Simulation summary

rev-vdW-DF2 predicts that germanium difluoride (GeF2) (space group #62) has a longest distance from F to its first shell of neighbours of 1.993 Å.
DFT (PBE) gives TlInBi2F8 (space group Cm) (+1% uniaxial strain along [100]) a longest distance from F to its first shell of neighbours of 2.466 Å and a mean transverse strain of -0.310 %.
DFT (PBE) gives Na5LiF6 (space group #12) (uniaxial [100] strain of -0.5%) a longest distance from F to its first shell of neighbours of 2.384 Å and a mean transverse strain of 0.126 %.
PBE+D3(BJ) gives SbAsF6 (space group #6) (strained +3.6% in shear between [100] and [010]) (remark: doubtful) a longest distance from F to its first shell of neighbours of 2.007 Å.
DFT (PBE) gives ordered Mg0.5Zn0.5F2 (space group #65) a longest distance from F to its first shell of neighbours of 2.069 Å.
DFT (PBEsol) gives NaCoF4 (space group #65) (biaxially strained by -1.5% in the (001) plane) a longest distance from F to its first shell of neighbours of 2.009 Å and a strain normal to the (001) plane of 0.854 %.
PBE+D3(BJ) predicts that Ag5F3I2 (space group Immm) (at 1.5 GPa) has a longest distance from F to its first shell of neighbours of 2.678 Å and a change in volume of -2.664 %.
DFT (PBEsol) predicts that Mg3CoF8 (space group #65) (biaxially strained by +2% in the (100) plane) has a longest distance from F to its first shell of neighbours of 2.078 Å and a strain normal to the (100) plane of -0.835 %.
PBE+D3(BJ) predicts that HfF2I2 (space group #65) (uniaxial [100] strain of -0.8%) has a longest distance from F to its first shell of neighbours of 2.070 Å and a mean transverse strain of 0.070 %.
r²SCAN+D3(BJ) predicts that PHF2 (space group P212121) (-0.75% biaxial strain in the (001) plane) has a longest distance from F to its first shell of neighbours of 1.612 Å and a strain normal to the (001) plane of 0.255 %.
r2SCAN meta-GGA gives K2TeOF4 (space group #63) (at a pressure of 5 GPa) a longest distance from F to its first shell of neighbours of 2.053 Å and a change in volume of -12.81 %.
DFT (PBE) predicts that monoclinic CuF2 (space group P21/c) (-4.5% uniaxial strain along [001]) (remark: not the ground state) has a longest distance from F to its first shell of neighbours of 1.940 Å.
DFT (PBEsol) gives Ti2NF2Cl (space group Pmmm) (-1% uniaxial strain along [010]) a longest distance from F to its first shell of neighbours of 1.945 Å and a mean transverse strain of 0.106 %.